Computed values

CuAl₃P₂Te₂ (P4̄m2)
functional: PBEsol
polycrystalline shear modulus in the Voigt-Reuss-Hill approximation: 32.69 GPa
Hill Young's modulus E_H: 85.15 GPa
second-order elastic constant C11: 124.8 GPa
second-order elastic constant C12: 36.11 GPa
second-order elastic constant C13: 56.64 GPa

TiPdZn₆ (C2/m)
functional: PET-OMAD-S (machine-learned potential)
polycrystalline shear modulus in the Voigt-Reuss-Hill approximation: 41.38 GPa
Hill Young's modulus E_H: 110.9 GPa
Poisson's ratio (Hill): 0.340
aggregate compressional wave velocity V_P: 4.593 km/s
transverse sound velocity v_t of the polycrystalline aggregate: 2.264 km/s
Debye temperature (elastic): 313.6 K

Mn₃Fe₃PdNi (Cmcm)
functional: MACE-MPA-0 (machine-learned potential)
polycrystalline shear modulus in the Voigt-Reuss-Hill approximation: 49.11 GPa
Hill Young's modulus E_H: 131.6 GPa
highest Gamma-point phonon wavenumber of the calculated cell: 269.3 cm^-1
E − E(C2/m ordering): -18.38 meV/atom
Poisson's ratio (Hill): 0.340
aggregate compressional wave velocity V_P: 5.000 km/s

carbon disulfide (P4₂/mnm)
functional: rev-vdW-DF2
polycrystalline shear modulus in the Voigt-Reuss-Hill approximation: 1.80 GPa
Hill Young's modulus E_H: 4.89 GPa
second-order elastic constant C11: 6.02 GPa
second-order elastic constant C12: 5.40 GPa
second-order elastic constant C13: 5.00 GPa

CaRhBr₆ (R3̄)
functional: SevenNet-l3i5 (machine-learned potential)
polycrystalline shear modulus in the Voigt-Reuss-Hill approximation: 8.99 GPa
Hill Young's modulus E_H: 23.73 GPa
second-order elastic constant C11: 32.92 GPa
second-order elastic constant C12: 13.17 GPa
second-order elastic constant C13: 17.89 GPa
second-order elastic constant C33: 34.67 GPa

NaLi₂AcP₂ (P3̄m1)
functional: PET-OMat-S (machine-learned potential)
polycrystalline shear modulus in the Voigt-Reuss-Hill approximation: 39.84 GPa
Hill Young's modulus E_H: 93.69 GPa
second-order elastic constant C11: 105.9 GPa
second-order elastic constant C12: 23.75 GPa
second-order elastic constant C13: 23.02 GPa
second-order elastic constant C33: 84.62 GPa

Au₄Cu₃Zn (I4/mmm)
functional: MACE-MPA-0 (machine-learned potential)
polycrystalline shear modulus in the Voigt-Reuss-Hill approximation: 27.25 GPa
Hill Young's modulus E_H: 76.27 GPa
second-order elastic constant C11: 168.8 GPa
second-order elastic constant C12: 87.20 GPa
second-order elastic constant C13: 122.3 GPa
second-order elastic constant C33: 135.3 GPa

Hf6PbAs2 (P3)
functional: MACE-MPA-0 (machine-learned potential)
polycrystalline shear modulus in the Voigt-Reuss-Hill approximation: 56.15 GPa
Hill Young's modulus E_H: 148.2 GPa
second-order elastic constant C11: 199.4 GPa
second-order elastic constant C12: 114.7 GPa
second-order elastic constant C13: 106.0 GPa
second-order elastic constant C33: 181.1 GPa

BaMg₅Au₂ (Immm)
functional: MACE-MPA-0 (machine-learned potential)
polycrystalline shear modulus in the Voigt-Reuss-Hill approximation: 19.95 GPa
Hill Young's modulus E_H: 50.59 GPa
Poisson's ratio (Hill): 0.268
aggregate compressional wave velocity V_P: 3.427 km/s
transverse sound velocity v_t of the polycrystalline aggregate: 1.929 km/s
Debye temperature (elastic): 217.7 K

TcCuF₆ (R3̄)
functional: PET-MAD-S 1.6 (machine-learned potential)
polycrystalline shear modulus in the Voigt-Reuss-Hill approximation: 15.56 GPa
Hill Young's modulus E_H: 40.60 GPa
second-order elastic constant C11: 50.35 GPa
second-order elastic constant C12: 16.54 GPa
second-order elastic constant C13: 30.24 GPa
second-order elastic constant C33: 70.63 GPa

TiVGe (P6̄2m)
functional: PET-OMat-S (machine-learned potential)
polycrystalline shear modulus in the Voigt-Reuss-Hill approximation: 65.98 GPa
Hill Young's modulus E_H: 172.7 GPa
second-order elastic constant C11: 239.5 GPa
second-order elastic constant C12: 113.0 GPa
second-order elastic constant C13: 117.3 GPa
second-order elastic constant C33: 189.5 GPa

C₂₈H₁₀F₈Se₄ (P2₁/c)
functional: rVV10
polycrystalline shear modulus in the Voigt-Reuss-Hill approximation: 4.81 GPa
Hill Young's modulus E_H: 13.11 GPa
Poisson's ratio (Hill): 0.362

Ca₂NbIrO₆ (Fm3̄m)
functional: r2SCAN
polycrystalline shear modulus in the Voigt-Reuss-Hill approximation: 47.42 GPa
Hill Young's modulus E_H: 131.9 GPa
second-order elastic constant C11: 393.9 GPa
second-order elastic constant C12: 103.9 GPa
second-order elastic constant C44: 17.18 GPa

Sc4Al3N7 (R3m)
functional: PET-OMAD-S (machine-learned potential)
polycrystalline shear modulus in the Voigt-Reuss-Hill approximation: 155.4 GPa
Hill Young's modulus E_H: 377.9 GPa
second-order elastic constant C11: 446.6 GPa
second-order elastic constant C12: 118.7 GPa
second-order elastic constant C13: 94.57 GPa
second-order elastic constant C33: 485.4 GPa

Mg₂GeTe₄ (I4̄2m), same cell size and shape as Mg₂SiTe₄
functional: r2SCAN
polycrystalline shear modulus in the Voigt-Reuss-Hill approximation: 9.78 GPa
Hill Young's modulus E_H: 26.05 GPa
second-order elastic constant C11: 39.73 GPa
second-order elastic constant C12: 14.96 GPa
second-order elastic constant C13: 23.54 GPa

CoNiAl6 (P-6m2)
functional: MACE-MPA-0 (machine-learned potential)
polycrystalline shear modulus in the Voigt-Reuss-Hill approximation: 35.28 GPa
Hill Young's modulus E_H: 96.91 GPa
second-order elastic constant C11: 175.3 GPa
second-order elastic constant C12: 150.5 GPa
second-order elastic constant C13: 52.28 GPa
second-order elastic constant C33: 288.5 GPa

Cd4Mg3S2Se5 (R3m)
functional: PET-OMat-S (machine-learned potential)
polycrystalline shear modulus in the Voigt-Reuss-Hill approximation: 33.64 GPa
Hill Young's modulus E_H: 85.84 GPa
second-order elastic constant C11: 109.5 GPa
second-order elastic constant C12: 41.43 GPa
second-order elastic constant C13: 40.67 GPa
second-order elastic constant C33: 109.8 GPa

CaAg₆Sn₂ (P4/mmm)
functional: MACE-MPA-0 (machine-learned potential)
polycrystalline shear modulus in the Voigt-Reuss-Hill approximation: 12.08 GPa
Hill Young's modulus E_H: 33.88 GPa
second-order elastic constant C11: 84.74 GPa
second-order elastic constant C12: 26.44 GPa
second-order elastic constant C13: 60.01 GPa
second-order elastic constant C33: 81.51 GPa

CsRb₃Gd₄Se₈ (R3̄m)
functional: HSE06
polycrystalline shear modulus in the Voigt-Reuss-Hill approximation: 22.37 GPa
Hill Young's modulus E_H: 55.71 GPa
second-order elastic constant C11: 70.87 GPa
second-order elastic constant C12: 19.53 GPa
second-order elastic constant C13: 20.56 GPa
second-order elastic constant C33: 65.14 GPa

CdSiCl₆ (R3̄)
functional: PBEsol
polycrystalline shear modulus in the Voigt-Reuss-Hill approximation: 17.70 GPa
Hill Young's modulus E_H: 44.87 GPa
second-order elastic constant C11: 49.85 GPa
second-order elastic constant C12: 15.01 GPa
second-order elastic constant C13: 23.77 GPa

LaCuSb (P6₃/mmc)
functional: PET-MAD-S 1.6 (machine-learned potential)
polycrystalline shear modulus in the Voigt-Reuss-Hill approximation: 31.92 GPa
Hill Young's modulus E_H: 82.16 GPa
second-order elastic constant C11: 102.6 GPa
second-order elastic constant C12: 34.78 GPa
second-order elastic constant C13: 54.89 GPa
second-order elastic constant C33: 84.73 GPa

AgLiCdSiSe₄ (I4̄)
functional: PET-OMat-S (machine-learned potential)
polycrystalline shear modulus in the Voigt-Reuss-Hill approximation: 16.39 GPa
Hill Young's modulus E_H: 43.17 GPa
second-order elastic constant C11: 55.63 GPa
second-order elastic constant C12: 35.68 GPa
second-order elastic constant C13: 30.38 GPa
second-order elastic constant C33: 50.66 GPa

YScTl₂S₄ (P2/m)
functional: PET-OMAD-S (machine-learned potential)
polycrystalline shear modulus in the Voigt-Reuss-Hill approximation: 29.01 GPa
Hill Young's modulus E_H: 73.50 GPa
Poisson's ratio (Hill): 0.267
aggregate compressional wave velocity V_P: 3.936 km/s
transverse sound velocity v_t of the polycrystalline aggregate: 2.220 km/s
Debye temperature (elastic): 256.1 K

La₂CrAlO₆ (P4/mmm), same cell size and shape as Ac₂CrAlO₆
functional: r2SCAN
polycrystalline shear modulus in the Voigt-Reuss-Hill approximation: 112.7 GPa
Hill Young's modulus E_H: 275.1 GPa
second-order elastic constant C11: 317.9 GPa
second-order elastic constant C12: 85.90 GPa
second-order elastic constant C13: 88.09 GPa
second-order elastic constant C33: 314.4 GPa